Calculated properties

DFT (r2SCAN) predicts that ZnO2 (space group Pa-3) (+1% biaxial strain in the (110) plane) has a ΔE vs. the undeformed cell of 1.631 meV atom⁻¹ and a direction-averaged in-plane stress σip (positive for tension) of 2.691 GPa.
PET-MAD-S 1.6 (machine-learned potential) predicts that MgZnO2 (space group P4/mmm) (+3% uniaxial strain along [110], other dimensions held) has a ΔE vs. the undeformed cell of 6.520 meV atom⁻¹ and an axial stress under uniaxial loading (tensile positive) of 6.851 GPa.
DFT (r2SCAN) gives AgBC4N4 (space group #215) (under uniaxial strain of +2.25% in the [111] direction) a ΔE vs. the undeformed cell of 0.408 meV atom⁻¹ and an axial stress under uniaxial loading (tensile positive) of 0.310 GPa.
SevenNet-l3i5 (machine-learned potential) gives CuCd2GaSe4 (space group #82) (-3.6% biaxial strain parallel to (110)) a ΔE vs. the undeformed cell of 16.77 meV atom⁻¹ and a direction-averaged in-plane stress σip (positive for tension) of -2.862 GPa.
DFT (r2SCAN) predicts that β-BeO (+1.2% biaxial strain parallel to (001)) has a ΔE vs. the undeformed cell of 2.462 meV atom⁻¹ and a direction-averaged in-plane stress σip (positive for tension) of 5.044 GPa.
DFT (PBEsol) predicts that alpha-ZnP2 (space group #96) (-2.25% strain along [001], no Poisson relaxation) has a ΔE vs. the undeformed cell of 4.131 meV atom⁻¹ and an axial stress under uniaxial loading (tensile positive) of -3.071 GPa.
DFT (r2SCAN) gives AlSb (space group F-43m) (+2% uniaxial strain along [110]) a ΔE vs. the undeformed cell of 3.045 meV atom⁻¹ and an axial stress under uniaxial loading (tensile positive) of 1.633 GPa.
LDA+U predicts that Rb3CuI2 (space group #71) (+1.5% biaxial strain parallel to (001)) has a ΔE vs. the undeformed cell of 1.275 meV atom⁻¹ and a direction-averaged in-plane stress σip (positive for tension) of 0.309 GPa.
HSE12s predicts that Ag5Sn (space group #155) (+3.6% biaxial strain parallel to (10-10)) has a ΔE vs. the undeformed cell of 10.25 meV atom⁻¹ and a direction-averaged in-plane stress σip (positive for tension) of 3.235 GPa.
DFT (r2SCAN) predicts that ordered Mg0.5Hg0.5Te (space group #115) (-1% biaxial strain parallel to (001)) has a ΔE vs. the undeformed cell of 0.836 meV atom⁻¹ and a direction-averaged in-plane stress σip (positive for tension) of -0.392 GPa.
DFT (r2SCAN) gives Bi2O2Se (space group #139) (+2% biaxial strain parallel to (100)) a ΔE vs. the undeformed cell of 6.683 meV atom⁻¹ and a direction-averaged in-plane stress σip (positive for tension) of 2.818 GPa.
PET-OMAD-S (machine-learned potential) predicts that Ti8Mo2NiPt (space group I4/mmm) (+0.75% biaxial strain in the (100) plane) has a ΔE vs. the undeformed cell of 0.950 meV atom⁻¹ and a direction-averaged in-plane stress σip (positive for tension) of 1.321 GPa.
DFT (LDA) predicts that Cs2Cd2SnTe4 (space group C2/m) (-3% uniaxial strain along [100]) has a ΔE vs. the undeformed cell of 4.314 meV atom⁻¹ and an axial stress under uniaxial loading (tensile positive) of -1.342 GPa.
DFT (LDA) predicts that MgCd2HgSe4 (space group I-42m) (-1.2% biaxial strain in the (001) plane) has a ΔE vs. the undeformed cell of 1.100 meV atom⁻¹ and a direction-averaged in-plane stress σip (positive for tension) of -0.544 GPa.
DFT (PBEsol) predicts that Ba2WO5 (space group #62) (under uniaxial strain of +2.4% in the [100] direction) has a ΔE vs. the undeformed cell of 2.469 meV atom⁻¹ and an axial stress under uniaxial loading (tensile positive) of 2.041 GPa.
r2SCAN+rVV10 gives trigonal Se (space group #152) (+3% strain along [0001], no Poisson relaxation) a ΔE vs. the undeformed cell of 6.726 meV atom⁻¹ and an axial stress under uniaxial loading (tensile positive) of 2.652 GPa.
PET-MAD-S 1.6 (machine-learned potential) predicts that ZrAl3-type Pd3In (space group I4/mmm) (-2% biaxial strain in the (100) plane) has a ΔE vs. the undeformed cell of 7.549 meV atom⁻¹ and a direction-averaged in-plane stress σip (positive for tension) of -3.965 GPa.
DFT (LDA) gives InAlPSb (space group #25) (-3% biaxial strain parallel to (001)) a ΔE vs. the undeformed cell of 14.14 meV atom⁻¹ and a direction-averaged in-plane stress σip (positive for tension) of -2.952 GPa.
CAM-B3LYP predicts that Cs2Pb2I2Cl3Br (space group #38) (under +3.6% shear between [100] and [001]) has a ΔE vs. the undeformed cell of 0.812 meV atom⁻¹ and a shear stress of 0.187 GPa.
PET-MAD-S 1.6 (machine-learned potential) gives AgHg2InSe4 (space group I-42m) (-3% biaxial strain in the (001) plane) a ΔE vs. the undeformed cell of 5.362 meV atom⁻¹ and a direction-averaged in-plane stress σip (positive for tension) of -1.000 GPa.
DFT (PBEsol) gives In3Al2P4Sb (space group Imm2) (+1.6% uniaxial strain along [100], other dimensions held) a ΔE vs. the undeformed cell of 2.339 meV atom⁻¹ and an axial stress under uniaxial loading (tensile positive) of 1.862 GPa.
DFT (r2SCAN) predicts that Sr5MgO6 (space group C2/m) (+2% biaxial strain in the (100) plane) has a ΔE vs. the undeformed cell of 7.530 meV atom⁻¹ and a direction-averaged in-plane stress σip (positive for tension) of 3.693 GPa.
PET-OMAD-S (machine-learned potential) predicts that K2YBiS4 (space group #10) (under uniaxial strain of +0.75% in the [100] direction) has a ΔE vs. the undeformed cell of 0.313 meV atom⁻¹ and an axial stress under uniaxial loading (tensile positive) of 0.522 GPa.
optB88-vdW gives PbSnTe2 (space group R3m) (+2.4% uniaxial strain along [1-100]) a ΔE vs. the undeformed cell of 2.133 meV atom⁻¹ and an axial stress under uniaxial loading (tensile positive) of 0.825 GPa.
DFT (r2SCAN) gives Lu3CuO6 (space group #2) (under uniaxial strain of +1% in the [100] direction) a ΔE vs. the undeformed cell of 0.671 meV atom⁻¹ and an axial stress under uniaxial loading (tensile positive) of 1.753 GPa.
DFT (PBEsol) gives CuHg2InTe4 (space group #8) ((010) in-plane biaxial strain of +3.6%, no out-of-plane cell relaxation) a ΔE vs. the undeformed cell of 24.38 meV atom⁻¹ and a direction-averaged in-plane stress σip (positive for tension) of 3.141 GPa.
DFT (LDA) gives ordered Sn0.25Si0.75 (space group #59) (-2.25% biaxial strain parallel to (010)) a ΔE vs. the undeformed cell of 12.05 meV atom⁻¹ and a direction-averaged in-plane stress σip (positive for tension) of -3.573 GPa.
PET-OMat-S (machine-learned potential) gives Ga3NAs2 (space group #119) (+1.5% biaxial strain parallel to (001)) a ΔE vs. the undeformed cell of 3.680 meV atom⁻¹ and a direction-averaged in-plane stress σip (positive for tension) of 2.027 GPa.
r2SCAN+D3(BJ) gives SO3 (space group P21/c) (+2.25% biaxial strain in the (001) plane, other dimensions held) a ΔE vs. the undeformed cell of 2.022 meV atom⁻¹ and a direction-averaged in-plane stress σip (positive for tension) of 1.053 GPa.
DFT (r2SCAN) gives Si3Se4 (space group #55) (under uniaxial strain of -1.6% in the [010] direction) a ΔE vs. the undeformed cell of 5.139 meV atom⁻¹ and an axial stress under uniaxial loading (tensile positive) of -1.536 GPa.
DFT (PBEsol) gives fergusonite LuNbO4 (+1% biaxial strain parallel to (001)) a ΔE vs. the undeformed cell of 1.556 meV atom⁻¹ and a direction-averaged in-plane stress σip (positive for tension) of 2.061 GPa.
DFT (LDA) gives Pb2ZrTiO6 (space group #8) ((010) in-plane biaxial strain of -4.5%, no out-of-plane cell relaxation) a ΔE vs. the undeformed cell of 58.46 meV atom⁻¹ and a direction-averaged in-plane stress σip (positive for tension) of -17.42 GPa.